Simulation summary

At the r2SCAN+rVV10 level, AgZn2GaSe4 (I-42m) shows a surface energy γ of the (001) face with its energetically favored termination of 0.57 J m-2.